Compound; Case; Method; Remark; Result
Ba5Ti4O13 in the Ruddlesden-Popper structure; stress-free, space group Fmm2, the ideal Ruddlesden-Popper cell's axes a ≤ b, single domain at 0 K and fixed strain; PBEsol; "the same calculation in r2SCAN+rVV10 missed its lab check; seems to include a switch that may be irreversible; the cell is polar, so this may be a frozen ferroelectric's response"; "dielectric constant along b between fields of ±1 MV/cm 152; polarisation response to a 1 MV/cm field along b, in the less polarisable sense 3.96 μC/cm²; energy storage density at 1 MV/cm along b, in the stiffer direction 1.87 J/cm³; ΔPb from 0 to 1 MV/cm (E ∥ b, softer sense) 22.84 μC/cm²; b-axis energy storage density (ESD) at 1 MV/cm in the softer sense 8.97 J/cm³"
anatase-phase TiO2 in which 2 In and 1 Mo replace Ti atoms in a cell of 16 formula units; lowest-energy configuration in the search, zero-stress geometry, symmetry C2, a ≤ b along the parent anatase axes, single-domain crystal at constant strain, 0 K; r²SCAN+rVV10 with PBEsol's Born charges and ε∞; "this method missed its lab check; functionals disagree on whether it's polar; seems to include a switch that may be irreversible; the cell is polar, so this may be a frozen ferroelectric's response"; "dielectric constant along b between fields of ±1 MV/cm 77.1; polarisation response to a 1 MV/cm field along b, in the less polarisable sense 4.66 μC/cm²; energy storage density at 1 MV/cm along b, in the stiffer direction 2.25 J/cm³; ΔPb from 0 to 1 MV/cm (E ∥ b, softer sense) 8.82 μC/cm²; b-axis energy storage density (ESD) at 1 MV/cm in the softer sense 2.39 J/cm³"
rutile-phase TiO2 containing 1 Gd and 1 Ta in place of Ti atoms per 16 formula units; clamped single-domain crystal at 0 K, lowest-energy atomic arrangement found, optimized at zero stress, space group Cm, referred to ideal rutile axes a ≤ b; LDA; "the same calculation in r2SCAN+rVV10 missed its lab check; the rutile cell can't hold a distortion that may lower it; functionals disagree on how polar it is; the cell is polar, so this may be a frozen ferroelectric's response; undoped rutile TiO2 comes out much too soft"; "dielectric constant along b between fields of ±1 MV/cm 177; polarisation response to a 1 MV/cm field along b, in the less polarisable sense 15.38 μC/cm²; energy storage density at 1 MV/cm along b, in the stiffer direction 6.54 J/cm³; ΔPb from 0 to 1 MV/cm (E ∥ b, softer sense) 15.84 μC/cm²; b-axis energy storage density (ESD) at 1 MV/cm in the softer sense 6.67 J/cm³"
Cd-substituted perovskite SrZrO3 (1 Cd on Sr sites per 8 formula units); stress-free, space group Pm, pseudocubic axes a ≤ b ≤ c, single domain at 0 K and fixed strain; LDA; "not checked against measurements; the cell is polar, so this may be a frozen ferroelectric's response"; "a-axis large-signal dielectric constant κ for a ±1 MV/cm field swing 33.6; change in a-axis polarization from 0 to 1 MV/cm for the field polarity with the smaller response 2.87 μC/cm²; energy storage density (ESD) at 1 MV/cm in the stiffer of the ±a directions 1.43 J/cm³; change in a-axis polarization from 0 to 1 MV/cm for the field polarity with the larger response 2.90 μC/cm²; dielectric energy density under 1 MV/cm applied in the more polarizable sense along a 1.46 J/cm³"
anatase-phase TiO2 in which 2 Y and 1 Mo replace Ti atoms in a cell of 16 formula units; lowest-energy configuration in the search, zero-stress geometry, symmetry P1, a ≤ b along the parent anatase axes, single-domain crystal at constant strain, 0 K; PBEsol; "the same calculation in r2SCAN+rVV10 missed its lab check; the cell is polar, so this may be a frozen ferroelectric's response"; "dielectric constant along b between fields of ±1 MV/cm 50.1; polarisation response to a 1 MV/cm field along b, in the less polarisable sense 4.28 μC/cm²; energy storage density at 1 MV/cm along b, in the stiffer direction 2.12 J/cm³; ΔPb from 0 to 1 MV/cm (E ∥ b, softer sense) 4.42 μC/cm²; b-axis energy storage density (ESD) at 1 MV/cm in the softer sense 2.21 J/cm³"
SrO:Ba (rock salt, 4 Ba_Sr in 16 f.u.); one SQS supercell relaxed to zero stress, P1 symmetry, apc ≤ bpc ≤ cpc, monodomain, fixed-strain response at T = 0 K; PBEsol; not checked against measurements; "a-axis large-signal dielectric constant κ for a ±1 MV/cm field swing 32.4; electric-field-induced polarisation in the a direction at 1 MV/cm 2.78 μC/cm²; energy stored per unit volume at 1 MV/cm in the a direction 1.38 J/cm³"
Si-substituted perovskite SrZrO3 (1 Si on Zr sites per 8 formula units); monodomain R-3 crystal, stress-free lattice, a ≤ b ≤ c in the pseudocubic frame, fixed-strain values at 0 K; LDA; not checked against measurements; "secant permittivity along c between ±1 MV/cm 46.2; induced polarisation along the c axis at 1 MV/cm 4.00 μC/cm²; stored energy density at 1 MV/cm along the c axis 1.97 J/cm³"
perovskite-type CaTiO3/CaZrO3 superlattice with (111) interfaces; 2 and 2 cation planes in turn, stress-free, space group Pc, pseudocubic axes a ≤ b ≤ c, single domain at 0 K and fixed strain; LDA; "the same calculation in r2SCAN+rVV10 missed its lab check; r2SCAN+rVV10 overestimates undoped CaTiO3's permittivity"; "dielectric constant κ normal to the layers, averaged over the field range ±1 MV/cm 59.1; ΔP at 1 MV/cm normal to the layers, stiffer sense 5.05 μC/cm²; Ue at 1 MV/cm, field normal to the layers in the stiffer sense 2.49 J/cm³; polarization induced by 1 MV/cm normal to the layers, in the softer sense 5.24 μC/cm²; energy storage density at E = 1 MV/cm perpendicular to the layers, softer sense of the field 2.63 J/cm³"